{"compound": "monoclinic Sc₂GeO₅", "space_group": "C2/c", "method": "WC", "mean electron mass [m_e]": 0.99}
{"compound": "rhombohedral InTlF₆", "space_group": "R-3", "system": "on the lattice of BiTlF6", "method": "r2SCAN meta-GGA", "mean electron mass [m_e]": 0.51}
{"compound": "CSe2", "space_group": "Cmce", "system": "at 4 GPa", "method": "rVV10", "mean electron mass [m_e]": 0.62}
{"compound": "cubic CuBSi₄N₄", "space_group": "P-43m", "method": "v2-sregTM", "remark": "doubtful: the gap is so narrow that the bands may be inverted", "mean electron mass [m_e]": 0.38}